Task: estimate the r2SCAN+rVV10 result for rhombohedral RbSmO2(10-14) on tetragonal Ba3SiO5(112).
Answer: interfacial work of separation 0.580 J/m², minimum atom–atom distance between film and substrate 2.54 Å and interface dipole 0.732 eV

Task: estimate the r2SCAN+rVV10 result for tetragonal Co2B(110) on trigonal HfS2(0001) (remark: this method failed a lab check: work of separation).
Answer: interfacial work of separation 1.56 J/m²

Task: estimate the r2SCAN with HSE06 band edges result for Pd/amorphous SiO2 (remark: a learned potential made the glass; doubtful).
Answer: p-type SBH 4.41 eV

Task: estimate the r2SCAN+rVV10 result for hexagonal Zr(0001) on fcc Rh(111).
Answer: interfacial work of separation 5.71 J/m², minimum atom–atom distance between film and substrate 2.48 Å and Φ(film) − Φ(substrate) -0.928 eV

Task: estimate the r2SCAN result for the Mn4FeCo3(011) surface [Immm, orthorhombic].
Answer: surface formation energy 2.37 J/m²

Task: estimate the r2SCAN+rVV10 result for P63mc CdS(10-10) on Pm-3m Na3OCl(110), fit 2.
Answer: interfacial work of separation 0.745 J/m², minimum atom–atom distance between film and substrate 2.14 Å and interface dipole 2.81 eV

Task: estimate the r2SCAN+rVV10 with HSE06 band edges result for Pm-3m Na3OCl(100) on F-43m InP(110).
Answer: valence band offset Ev(film) − Ev(substrate) -1.27 eV and conduction band offset Ec(film) − Ec(substrate) 1.01 eV

Q: What does r2SCAN+rVV10 give for bcc K(110) on zircon-type ZrSiO4(100) (remark: this method failed a lab check: work of separation)?
A: The interfacial work of separation is 0.677 J/m².

Task: estimate the r2SCAN+rVV10 result for cubic LaSe(100) on cubic TiN(100), lattice match 2.
Answer: interfacial work of separation 0.960 J/m², minimum atom–atom distance between film and substrate 2.51 Å and Φ(film) − Φ(substrate) -0.461 eV

Q: What does r2SCAN+rVV10 with HSE06 band edges give for monoclinic ZnAs2(010) with a tetragonal CdZnTe2(100) [zincblende (110)] overlayer?
A: The valence band offset Ev(film) − Ev(substrate) is 0.0254 eV and the conduction band offset Ec(film) − Ec(substrate) is 0.675 eV.

As measured, Ga2O3 (C2/m) has a formation enthalpy of -1083.5 kJ/mol (298 K).
Q: What does r2SCAN give for beta-gallium(III) oxide [C2/m, monoclinic]?
A: The formation energy from the elements is -2.09 eV atom⁻¹.

Q: What does r2SCAN+rVV10 with HSE06 band edges give for cubic GaAs(110) with an orthorhombic antiperovskite Sr3SiO(100) overlayer?
A: The valence band offset Ev(film) − Ev(substrate) is 1.12 eV and the conduction band offset Ec(film) − Ec(substrate) is 0.498 eV.

Q: What does r2SCAN+rVV10 give for tetragonal Hf3Te2(001) on trigonal Ag2F(10-10)?
A: The interfacial work of separation is 0.652 J/m², the minimum atom–atom distance between film and substrate is 2.79 Å and the Φ(film) − Φ(substrate) is -0.887 eV.

Task: estimate the r2SCAN+rVV10 with HSE06 band edges result for antifluorite Be2C(111) with a β-Zr2N2S(0001) overlayer.
Answer: valence band offset Ev(film) − Ev(substrate) -1.13 eV and conduction band offset Ec(film) − Ec(substrate) -1.61 eV

Q: What does r2SCAN+rVV10 with HSE06 band edges give for cubic InP(110) with a TiO2(110) [P42/mnm] overlayer?
A: The valence band offset Ev(film) − Ev(substrate) is -1.67 eV and the conduction band offset Ec(film) − Ec(substrate) is 0.324 eV.

Task: estimate the r2SCAN result for Ti4N5 [I4/m].
Answer: B0 237 GPa